First-principles data

A neutral Mg vacancy in Mg3PtPd2Zn3 (space group P-62m) (27-atom cell) was studied in vdW-DF-cx, where its average DOS within approximately ±0.4 eV of the Fermi level equals 0.343 states/eV per atom. Experiment gives undoped GeSe2 (amorphous) an optical gap of 2.1 eV (298 K). Within DFT-LDA, a rhenium-for-germanium substitution (site 1 of 2) in orthorhombic GeSe2 (space group Fdd2) (substitution level 1/12) (remark: doubtful) is found to have a computed max. energy gap near EF of 0.392 eV. Within PET-OMat-S (machine-learned potential), the (1 0 0) orthorhombic ordered Cd0.2Zn0.8S0.4Se0.6 surface (space group Imm2) (film 7.9 angstroms in thickness) is found to have a specific surface energy of 0.30 J/m². the (0 0 1) tetragonal YAu2 surface (space group I4/mmm) (film 4.5 angstroms in thickness) was studied in DFT-LDA, where its average DOS within approximately ±0.2 eV of the Fermi level equals 0.672 states/eV per atom. A (110)-oriented film of Ru3Ir2NiAl2 (ca. 8 Å thick, in the ordered crystal's own setting, outermost Al sites occupied by Cu) was studied in HSE06 hybrid DFT, where its computed band gap equals 0.00 eV. Within HSE12, the (10-10) surface of Zr3CoNi2Al3 (space group P-62m) (17.6 Å film) is found to have a work function φ of 3.71 eV. A lead-for-tin substitution in monoclinic ZnSnAsSb (space group Cc) (substitution level 1/8) was studied in r2SCAN+rVV10, where its substitutional energy equals 0.50 eV. Within DFT (PBEsol), the (1 0 0) tetragonal HfGe2BiO8 surface (space group I-4m2) (film 3.4 angstroms in thickness) is found to have an average DOS within approximately ±0.2 eV of the Fermi level of 0.152 states/eV per atom. Within HSE03, the (1 0 0) orthorhombic IrB2 surface (space group Pmmn) (film 7.8 angstroms in thickness) is found to have an average DOS within approximately ±0.2 eV of the Fermi level of 0.173 states/eV per atom. Within r2SCAN meta-GGA, Pb substituting for Al (4-fold site) in Al4TiO8 (space group C2/m) (1 in 12) is found to have a unit cell dimension a of 11.82 Å, a b lattice parameter of 2.976 Å, a c of 9.440 Å, an average nearest-neighbor distance at the 4-coordinate dopant site of 2.137 Å and a volumetric strain based on volume per atom of 3.327 %. Within HSE06 hybrid DFT, Mg3Be3NiO8 (space group C2/m) is found to have an average distance between Mg and its 6 nearest neighbours of 1.998 Å and an average distance between Be and its 6 nearest neighbours of 1.946 Å. The (110) surface of Hf2Zr2TiN5 (space group I4mm) (9.0 Å film) was studied in HSE06 hybrid DFT, where its work function φ equals 1.92 eV. A carbon-for-phosphorus substitution (site 1 of 2) in rhombohedral ordered YP0.8Sb0.2 (space group R-3m) (substitution level 1/12) was studied in r2SCAN meta-GGA, where its average DOS within approximately ±0.4 eV of the Fermi level equals 0.162 states/eV per atom. A sodium-for-lanthanum substitution in double perovskite MgLa2GeO6 (substitution level 1/8) was studied in DFT (PBEsol) (remark: doubtful), where its net spin magnetization integrated over the cell equals 1.118 μB and its largest local magnetic moment (spin contribution) equals 0.069 μB. Within mBEEF, SrAg2Al2 (space group Cmme) is found to have an average DOS within approximately ±0.4 eV of the Fermi level of 0.478 states/eV per atom. Within MACE-MPA-0 (machine-learned potential), tetragonal YZr4Ru5 (space group P4/mmm) is found to have an elastic constant C44 of 54.58 GPa, a Poisson's ratio (Hill) of 0.307, a polycrystalline longitudinal sound velocity of 5.509 km/s, a vt (polycrystal) of 2.906 km/s and a θD^el of 368.5 K.